First-principles data

At the DFT-r2SCAN level, ZnHf₂Sb₃ (P4̄m2, No. 115) shows a bulk modulus of 97 GPa. According to DFT-r2SCAN, Zn₃Ag₂Sm (P6/mmm, No. 191) has a bulk modulus of 93 GPa. According to DFT-r2SCAN, scheelite WSrO₄ has a bulk modulus of 74 GPa. As measured, it has a bulk modulus of 64 GPa. According to r²SCAN+rVV10, Al₂FeSe₄ (P3̄m1, No. 164) has a bulk modulus of 38 GPa.